First-principles data

pristine Cu(111), reaction SiMe2Cl2 → SiC2H6Cl* + Cl* (SiMe2Cl2 = dichlorodimethylsilane), lateral cell area: 0.88 nm² by rev-vdW-DF2//r²SCAN+rVV10 (remark: not checked against measurements) => energy change of reaction from isolated reactants to adsorbed products -0.73 eV